Q: What does PBEsol, with HSE06's band energies give for PrBiO3 [No. 161]?
A: The weighted electron mobility, the mobility times the density-of-states mass to the power 3/2 is 62 cm²/(V s) and the electron mobility along c is 15 cm²/(V s).

Task: estimate the PBEsol, with HSE06's band energies result for Cd3ZnTe4 [No. 121].
Answer: weighted electron mobility, the mobility times the density-of-states mass to the power 3/2 51 cm²/(V s), weighted hole mobility, the mobility times the density-of-states mass to the power 3/2 67 cm²/(V s), hole mobility in the basal plane, where the crystal is tetragonal, trigonal or hexagonal 140 cm²/(V s), electron mobility along c, where the crystal is tetragonal, trigonal or hexagonal 1400 cm²/(V s) and ambipolar mobility 256 cm²/(V s)